## Cs4BrCl3 (Im-3m)
PET-OMat-S (machine-learned potential) results
shear modulus (Hill average): 7.20 GPa
Young's modulus (Hill average): 18.43 GPa
highest zone-centre vibration of the computed cell: 95.08 cm⁻¹
energy of mixing from CsCl and CsBr in the Pm-3m structure: 5.384 meV/atom
Poisson's ratio (Hill average): 0.280
longitudinal speed of sound in a polycrystal: 2.473 km/s

## (110) rock-salt ZnO surface, film thickness 15.1 Å
DFT-r2SCAN results
ionization potential: 5.27 eV
experiment: ZnO (P63mc): ionisation energy = 7.82 eV (photothreshold)